Simulation summary

VCoGe (space group Pnma) / MS2 / calculated E$_{g}$: 0.00 eV
MgAl$_{10}$O$_{16}$ (space group R3m), -1.6% uniaxial strain along [1-100] / hybrid DFT (HSE06) / atomic volume: 9.2 Å^3/atom
SnSi8C (space group R3m) / DFT (r2SCAN) (remark: doubtful) / DOS near E$_{F}$ (about ±0.2 eV): 0.090 states/eV per atom
ordered GaP$_{0.5}$As$_{0.5}$ (space group P4/mmm), on the lattice of In2PAs / DFT (PBEsol) / avg. Fermi velocity v$_{F}$: 6.712 10⁵ m/s
Ta$_{5}$VCr$_{2}$ (space group I4/mmm), +4.5% biaxial strain in the (110) plane, other dimensions held / HSEsol (remark: doubtful: the average over energy may be far from the value at the Fermi level itself, and can even change the other way) / DOS near E$_{F}$ (about ±0.2 eV): 0.901 states/eV per atom
Al$_{3}$Te$_{4}$ (space group C2/m) / DFT (PBEsol) / E$_{form}$: -0.33 eV per atom
GdSn$_{3}$ (space group P4/mmm) / hybrid DFT (HSE06) / magnetic moment: 0.00 μ_B/atom
NbSi4C5 (space group R3m) / DFT (r2SCAN) / crystal density: 3.956 g cm⁻³ / mean nearest-neighbour distance: 1.911 Å / unit-cell edge length a: 3.131 Å / c-axis length: 39.35 Å / mean distance between the niobium site and the 4 closest atoms: 2.072 Å
VW$_{2}$Pd$_{12}$ (space group I4/m) / DFT (r2SCAN) / atomic volume: 14.7 Å^3/atom
FeMn$_{2}$Ni (space group P2/m) / DFT (PBEsol) (remark: doubtful) / DOS near E$_{F}$ (about ±0.2 eV): 1.058 states/eV per atom / avg. Fermi velocity v$_{F}$: 2.629 10⁵ m/s / spin polarization near the Fermi level: 21.46 % / maximum spin magnetic moment on a single atom: 1.770 Bohr magnetons
Pd$_{2}$CuSn$_{4}$ (space group R$\bar{3}$m), +3% biaxial strain in the (11-20) plane / hybrid DFT (HSE06) / atomic volume: 21.3 Å^3/atom
SO3 (space group P21/c), +4.5% shear strain between [001] and [010] / r2SCAN+D3(BJ) / mean nearest-neighbour distance: 1.458 Å / shortest O–neighbor distance in the first coordination shell: 1.401 Å / longest O bond length in the first coordination shell: 1.630 Å